Simulation summary

Cd8Te7Se [F-43m], interstitial Cu by r2SCAN+rVV10 -> ΔM_tot of the cell on adding one Cu atom 0.00 μB